{"compound": "O on N's site beside O on N's site in free-standing monolayer h-BN", "method": "HSE06", "remark": "depends on the cell's size; a lower bound, as the guest's own compounds aren't counted; not checked against measurements", "formation energy at q = 0 under boron-rich conditions with O2 gas as the oxygen source [eV]": -4.46, "formation energy at q = 0 under nitrogen-rich conditions with O2 gas as the oxygen source [eV]": 0.88}